Simulation summary

Compound; Symmetry; System; Theory; Remark; Result
LaSeS; No. 14; -; r2SCAN+rVV10; -; "G-modulus 42 GPa; Young modulus 105 GPa"
Li7TaO6; P1; (111) surface; r2SCAN; may be polar; surface energy per unit area 0.8 J m⁻²
AuCd-type MoIr; -; -; r2SCAN; -; "G-modulus 184 GPa; Young modulus 465 GPa"
ZrPt8; No. 139; -; r2SCAN+rVV10; -; magnetic moment 0.0 μ_B/atom
YCu4Si3; P4/mmm; -; r2SCAN; -; heat of formation -0.4 eV per atom
Ce2ZrO6(01-13) surface; No. 164; -; r2SCAN; -; surface energy per unit area 1.0 J m⁻²
In7Ga24VN32; No. 215; -; r2SCAN; -; heat of formation -0.5 eV per atom
LiCuIn2Se4(110) surface; No. 82; -; r2SCAN; -; surface energy per unit area 0.8 J m⁻²
CaVSi2O6; C2/c; neutral Si vacancy, Si-rich; r2SCAN+U; -; formation energy E_f 4.3 eV
MgGa2SiN4; No. 121; -; r2SCAN+rVV10; -; "hole effective mass in the heaviest direction 1.62 m_0; separation ΔE between the top valence band and the next lower band at the hole band edge 0.67 eV; minimum energy spacing between the highest and second-highest valence bands near the band edge 0.49 eV; absolute VBM offset between spin channels 0.00 eV"
Ca3Ti2O7; No. 36; -; r2SCAN; -; magnetic moment 0.0 μ_B/atom
Ta2Pd3Se8; Pbam; (110) surface; r2SCAN+rVV10; -; "χ (semilocal DFT) 4.71 eV; semilocal IP 5.39 eV"